compound  symmetry  system  theory  remark  on-site magnetic moment of the Mo point defect, component along the net moment of the supercell [μ_B]
tetragonal MoSi2 (moly disilicide)  I4/mmm, #139  antisite molybdenum on the silicon sublattice  RPBE  it's magnetic in only some functionals  0.53